{"compound": "orthorhombic Zr3Ru2OsB3", "space_group": "Pmma", "method": "r2SCAN meta-GGA", "shear modulus [GPa]": 149, "Young's modulus [GPa]": 370}
{"compound": "Mn2WO6", "space_group": "P42/mnm", "method": "r²SCAN+U", "shear modulus [GPa]": 81, "Young's modulus [GPa]": 212}
{"compound": "trigonal Hf12N13", "space_group": "P31m", "method": "r2SCAN meta-GGA", "shear modulus [GPa]": 173, "Young's modulus [GPa]": 422}
{"compound": "SrSc7As4S4", "space_group": "Pmmm", "method": "r2SCAN meta-GGA", "shear modulus [GPa]": 59, "Young's modulus [GPa]": 144}
{"compound": "cubic Ba13Ta16O48", "space_group": "Fm-3m", "method": "r2SCAN meta-GGA", "shear modulus [GPa]": 113, "Young's modulus [GPa]": 284}
{"compound": "trigonal Fe2Ag3B", "space_group": "P-3m1", "method": "r2SCAN meta-GGA", "shear modulus [GPa]": 32, "Young's modulus [GPa]": 87}
{"compound": "triclinic Mo3Sb2O14", "space_group": "P-1", "method": "r2SCAN meta-GGA", "shear modulus [GPa]": 57, "Young's modulus [GPa]": 126}
{"compound": "cubic Mn31ReN32", "space_group": "Pm-3m", "method": "r2SCAN meta-GGA", "shear modulus [GPa]": 125, "Young's modulus [GPa]": 312}
{"compound": "monoclinic Sc4Hf2C5", "space_group": "P2/m", "method": "r2SCAN meta-GGA", "shear modulus [GPa]": 105, "Young's modulus [GPa]": 255}
{"compound": "1T-hafnium(IV) telluride", "method": "r²SCAN+D4", "shear modulus [GPa]": 19, "Young's modulus [GPa]": 44}
{"compound": "tetragonal MgNi4P2", "space_group": "P42/mnm", "method": "r2SCAN meta-GGA", "shear modulus [GPa]": 64, "Young's modulus [GPa]": 171}
{"compound": "Mg3Be12Al2N12", "space_group": "P-31m", "method": "r2SCAN meta-GGA", "shear modulus [GPa]": 182, "Young's modulus [GPa]": 425}